Calculated properties

transition-state theory with Eckart tunneling on r2SCAN-D4//ωB97X-D3(BJ) run on gas-phase reaction Ru(C2H5)Cp(CO)2 + B(OH)(OSiH3)2 → Ru(OB(OSiH3)2)Cp(CO)2 + C2H6, second reactant: a molecular model of boron's hydroxyl; surface modeled: silica (remark: not checked against measurements) finished: log10 of the rate constant in cm³ molecule⁻¹ s⁻¹ (100 °C, high-pressure limit) = -36.6, log10 of the rate constant in cm³ molecule⁻¹ s⁻¹ (200 °C, high-pressure limit) = -32.3, log10 of the rate constant in cm³ molecule⁻¹ s⁻¹ (300 °C, high-pressure limit) = -29.4, log10 of the rate constant in cm³ molecule⁻¹ s⁻¹ (400 °C, high-pressure limit) = -27.4
ωB97M-V/C-PCM//B3LYP-D4 run on the aqueous cleavage of the Ge-O bond of GeF3-OSiH3 (a cluster model of SiGe's oxide) by H2O2 (keeping its O-O bond), 3 further explicit waters, etchant at 1 mol/L, associative path (remark: this method missed its lab check) finished: Gibbs energy of the reactant complex relative to the separated reactants (25 °C) = 40.5 kJ/mol, Gibbs energy of the first intermediate relative to the separated reactants (adduct, 25 °C) = -0.3 kJ/mol, Gibbs energy of the second transition state relative to the separated reactants (Ge-O forms, 25 °C) = 3.4 kJ/mol, Gibbs energy of the second intermediate relative to the separated reactants (adduct, 25 °C) = -11.7 kJ/mol, Gibbs energy of the third intermediate relative to the separated reactants (adduct, 25 °C) = -22.7 kJ/mol, Gibbs energy of the fourth transition state relative to the separated reactants (Ge-O breaks, 25 °C) = 13.7 kJ/mol
r2SCAN + T-matrix and Boltzmann transport run on monoclinic HfO₂, indium replacing hafnium (InHf), net charge -1 per defect, number density 1 x 10^20/cm^3, scattering by free charge carriers excluded (remark: this method missed its lab check on dopants that give free carriers; the defect's scattering is probably a little low; the host's anharmonic force constants fit less well than usual) finished: mean phonon-defect scattering rate (1.5 THz) = 1.0 ns⁻¹, mean phonon-defect scattering rate (2 THz) = 3.1 ns⁻¹, mean phonon-defect scattering rate (3 THz) = 12 ns⁻¹, mean phonon-defect scattering rate (4 THz) = 23 ns⁻¹, mean phonon-defect scattering rate (6 THz) = 18 ns⁻¹, mean phonon-defect scattering rate (8 THz) = 42 ns⁻¹
optB88-vdW//rev-vdW-DF2 run on reaction Cu(dmap)2* → Cu(CH3N(CH3)CH2CH(CH2)O)(dmap)* + H* on Al-terminated θ-CuAl2(001) precovered with 1.1 dmap per nm², 1.83 nm² cell, dmap: 1-dimethylamino-2-propoxide (remark: the same calculation in rev-vdW-DF2 missed its lab check on clean surfaces' barriers; the surface itself rearranges; it binds differently on the clean surface) finished: energy of the transition state less that on the clean surface, both relative to the gas = 0.29 eV
RPBE + Boltzmann transport run on Ga1 Li2 Rh1 (F4̄3m) (remark: the same calculation in r2SCAN missed its lab check) finished: phonon-limited resistivity at 295 K = 8.67 μΩ cm, phonon-limited resistivity at 373 K = 11.3 μΩ cm, phonon-limited resistivity at 673 K = 21.1 μΩ cm
ωB97X-D3(BJ) run on the gas-phase reaction RuO4 + Si(OH)(CH3)(OSiH3)2 → RuO3(OSi(CH3)(OSiH3)2)(OH), second reactant: a molecular model of a silanol beside a methyl; surface modeled: a low-k organosilicate finished: activation entropy at 298 K and 1 bar (from separated reactants, singlet path) = -171.3 J/(mol K), zero-point contribution to the activation enthalpy (from separated reactants, singlet path) = -4.3 kJ/mol
rev-vdW-DF2 run on PF3 adsorbed on Ru(0001) precovered with 2.5 I per nm², 1.59 nm² cell (remark: this method missed its lab check on clean surfaces; the layer rearranges into a lower form than its reference; the search may have missed a lower arrangement of the layer) finished: adsorption energy (negative if bound) = -1.87 eV
r²SCAN run on a-GaZnO (Ga:Zn = 5:1), O atom (bonded to 3 Ga; 2.73 Å from the defect) at interstitial H (charge -1; as H on metal; nearest metals Ga at 1.6 Å, Ga at 2.1 Å, Ga at 3.0 Å, Ga at 3.1 Å and Zn at 3.3 Å) (remark: not checked against measurements; a learned potential made the glass; usually not the lowest form at this charge; includes a lasting rearrangement of the glass; without the cell's charged background, about 0.2 eV higher per unit of positive charge; with the core hole its sign may differ) finished: initial-state O 1s binding-energy shift (relative to its element's mean in the defect-free film) = 0.49 eV, initial-state O 1s binding-energy shift (relative to the same atom without the defect) = 0.02 eV
r²SCAN run on Si dangling bond (backed by two Si and one O) with Sb in place of the Si near the interface of HfO2/SiO2 on Si(001), 0.6 Å inside the Si from interface 1, where its top (001) surface meets SiO₂ (remark: one site in one model; not checked against measurements) finished: passivation reaction energy (negative if exothermic) exchanging atoms with rhombohedral Sb and Si (Fermi level at mid-gap of Si) = 0.20 eV
RPBE on r2SCAN geometries run on Cu (Fm3̄m), Mo dissolved (remark: the same calculation in r2SCAN missed its lab check on differences between solutes) finished: equilibrium activation energy of diffusion by vacancies, from its most stable site = 1.82 eV
r2SCAN with semicore states run on a-InGaO (In:Ga = 2:1), In atom (bonded to 6 O at 2.07 to 2.25 Å), melt-quench model no. 2, without defects (remark: such values missed their lab check, which had only other elements; a learned potential made the glass) finished: quadrupole coupling C_Q of ¹¹⁵In = -264 MHz
RPBE + transition-state theory with r2SCAN vibrations run on RhSi (P213), 0.2 at.% excess Rh (remark: the same calculation in r2SCAN missed its lab check on diffusion in compounds; a lower path may exist) finished: Arrhenius activation energy at 300 °C of the net-transport (not tracer) diffusivity of whole formula units = 0.59 eV, log10 of the net-transport (not tracer) diffusivity of whole formula units in cm²/s at 100 °C = -17.5, log10 of the net-transport (not tracer) diffusivity of whole formula units in cm²/s at 300 °C = -14.4, log10 of the net-transport (not tracer) diffusivity of whole formula units in cm²/s at 400 °C = -13.6
r2SCAN+rVV10 run on a-Al₂O₃ (7.2 OH/nm²), reaction Mo(C6H6)2 → Mo(C6H6)* + C6H6 at a full inhibitor layer of acetic acid (bound by AcOH + OH* → C2H3O2* + H2O; 5.4 per nm²), supercell area of 1.11 nm² (remark: not checked against measurements; a structure isn't fully relaxed; one patch of a glass that a learned potential made; the reference layer relaxed to a lower form; the separated products may be too high; the slab has a lower form) finished: reaction energy (from the separated reactants to the separated products) = 3.12 eV
rev-vdW-DF2 run on bare Rh(111), ordered monolayer of the thiol C12H26S (R-SH → RS* + ½ H2, R = dodecyl), 5.36 molecules per nm², 1 per cell (remark: not checked against measurements) finished: reaction energy per molecule (from the uncoated surface and the gas, negative if favourable) = -2.75 eV, reaction energy per area (from the uncoated surface and the gas, negative if favourable) = -14.8 eV/nm², work function of the uncoated surface = 5.46 eV
HSE06 run on Si₃N₄/GaN structure with polar interfaces, Si atom (bonded to 3 N at 1.68 to 1.72 Å and 1 Si at 2.33 Å; 4.0 Å from the defect's centre; 2.3 Å into the amorphous Si3N4 from the interface at the N face (000-1) of GaN) at an N vacancy (charge -1; 5.5 Å into the amorphous Si3N4 from the interface at the Ga face (0001) of GaN) in a stack (remark: one small model of the interface; includes a wider rearrangement of the stack; atoms move off their sites; a bond of the stack has broken) finished: intrinsic-atomic-orbital (IAO) charge of Si (ground state) = 1.10 e
r2SCAN+rVV10 run on polar orthorhombic (Pca21) HfO₂ with Ba on 6.25% of the cation sites and compensating vacancies on 3.12% of the O sites, (001) thin film under +2% biaxial strain, one quasirandom Hf₃₀Ba₂O₆₂ supercell finished: mean Bader charge of Ba = 1.54 e, mean Bader charge of Hf = 2.72 e, mean Bader charge of O = -1.37 e
r2SCAN on r2SCAN+rVV10 geometries run on a free-standing (001) film of 3 cation layers cut from monoclinic (P21/c) ZrO2, bare (remark: not checked against measurements; it may have no barrier to the lower form; only metastable) finished: surface energy (mean of both faces) = 1.79 J/m2, energy relative to the bulk monoclinic (P21/c) phase = 998.1 meV per cation, magnitude of the difference between its faces' vacuum levels = 0.23 eV
transition-state theory on HSE06-D3(BJ)//r2SCAN+rVV10 run on (110)-oriented germanium in which every top surface atom carries one H atom, etch step (*Ge)(*GeH)2GeH + H2O(g) + H2O(g) → (*GeH)2GeH(OH) + *GeH + H2O(g) (H2O breaking the Ge-Ge back bond, with a second H2O as the proton's relay), in-plane cell area of 1.36 nm² (remark: r2SCAN+rVV10 missed its lab check on barriers) finished: log10 of the rate constant of crossing the barrier in s⁻¹ (from the adsorbed state, 25 °C) = -20.7, log10 of the rate constant of crossing the barrier in s⁻¹ (from the adsorbed state, 250 °C) = -7.9, log10 of the rate constant of crossing the barrier in s⁻¹ (from the adsorbed state, 600 °C) = -1.3
PBE0-D3(BJ)/SMD//B3LYP-D4 with no outer waters run on aqueous conversion of [Co(C6H4O2)(H2O)4] (octahedral, quartet, ligand bound by 2 phenolic O) to [Co(C6H5O2)(OH)(H2O)2] (trigonal bipyramidal, quartet, ligand bound by 1 phenolic O and 1 phenolic OH, protonated at coordinated phenolic O), balanced by liquid water; ligand, in any protonation state: catecholate (remark: not checked against measurements) finished: standard Gibbs energy change at 25 °C = 11.3 kJ/mol
r2SCAN ΔSCF on r2SCAN+rVV10 geometries run on a-SiO₂ (4.1 OH/nm²), surface Si atom (bonded to 4 O, and to O of the adsorbate; 1.4 Å below the adsorbate-free surface's top heavy atom) beside intact adsorbed Ti(OMe)4, areal coverage of 0.69 per square nanometer (remark: its lab check passed, but had no case like this; one small patch, and a learned potential made the glass; the surface is metastable, as it has a lower form) finished: core-level Si 2p3/2 binding energy (from the vacuum level of the adsorbate-free surface, calibrated to one measured line) = 109.05 eV, core-level Si 2p3/2 binding-energy shift (relative to the substrate's own line) = 0.19 eV, initial-state part of the Si 2p3/2 shift (relative to the substrate's own line) = 0.38 eV, final-state (screening) part of the Si 2p3/2 shift (relative to the substrate's own line) = -0.19 eV
LDA run on polar orthorhombic (Pca2_1) Hf₀.₅Zr₀.₅O₂, Y on 3.12% of cation sites, Ga on 3.12% of cation sites, compensating O vacancies on 1.56% of O sites, σ = 0, one Hf₁₅Zr₁₅YGaO₆₃ SQS supercell, coherent polarization reversal with polar/spacer layer exchange (remark: not checked against measurements) finished: energy of the reversed state relative to the start, with the dopants left in place = 15.4 meV per formula unit, spontaneous polarization (half the charge switched along c) = 50.8 μC/cm²
optB88-vdW//rev-vdW-DF2 run on Ti(CH3CH(CH3)O)4 adsorbed on Si-terminated C54-TiSi2(111) precovered with 17.6 Ti per nm², A = 1.82 nm² (remark: the same calculation in rev-vdW-DF2 missed its lab check on clean surfaces; an adsorbed state may be short-lived) finished: adsorption energy (negative if bound) = -5.58 eV, change in adsorption energy from the clean surface (positive if weaker) = -3.52 eV
r²SCAN run on RhAl (Pm-3m), antiphase boundary on (110), with a shift of 1/2[1-11], after sliding sideways from the ideal structure, under 2% tensile biaxial strain in the plane (remark: rough) finished: expansion normal to the fault = 0.21 Å
scalar-relativistic r2SCAN run on isolated system of one neutral molybdenum atom and one neutral tungsten atom, lowest electronic state found, unrestricted calculation finished: net number of unpaired spins (1.5 Å apart) = 0.00, net number of unpaired spins (1.6 Å apart) = 0.00, net number of unpaired spins (1.8 Å apart) = 0.00